DFT results

SrCaMgSbAs in Cmc21, No. 36
functional: HSE
computed minimum direct band gap: 1.67 eV
computed band gap with SOC: 1.41 eV
computed min. direct gap (incl. SOC): 1.55 eV

Cs5USe5 in C2/m
functional: HSE
computed minimum direct band gap: 1.81 eV

KTlUBr6 in P-31c, No. 163
functional: HSE
computed minimum direct band gap: 2.98 eV

PbPdH2F8 in C2/m
functional: r2SCAN+rVV10
computed minimum direct band gap: 2.25 eV
computed band gap with SOC: 2.02 eV

HgPoI in C2/m, No. 12
functional: r2SCAN+rVV10
computed minimum direct band gap: 0.67 eV
computed band gap with SOC: 0.33 eV

HfZrSi2O8 in I-4m2, No. 119
functional: GW (G0W0@r2SCAN)
computed minimum direct band gap: 7.85 eV
quasiparticle weight at the valence band maximum: 0.79
Z(CBM): 0.82
computed band gap with SOC: 7.47 eV
computed min. direct gap (incl. SOC): 7.85 eV

C7H11NO8Sr in P-1
functional: HSE
computed minimum direct band gap: 4.90 eV
computed band gap with SOC: 4.85 eV

CrPa(PO4)2 in C2/m, No. 12
functional: HSE
computed minimum direct band gap: 3.15 eV

Ba3PdAl10O20 in C2/m, No. 12
functional: HSE
computed minimum direct band gap: 3.99 eV
computed band gap with SOC: 3.97 eV

MnS5F in P1
functional: HSE
computed minimum direct band gap: 0.54 eV

Rb2PoCl6 in Fm-3m, No. 225
functional: r2SCAN+rVV10
computed minimum direct band gap: 3.68 eV
computed band gap with SOC: 2.42 eV

Rb(O2)4F6 in P-1, No. 2
functional: HSE
computed minimum direct band gap: 3.60 eV